Simulation summary

Formula, Symmetry, Method, Volume [Å³ per atom]
Hg7S6Se, Imm2, Stillinger-Weber (force field), 25.5